Computed values

According to r2SCAN+SOC, intermetallic Ti₃TaIn₂ (P4/mmm, #123) has a cell volume per atom of 18 Å³ per atom.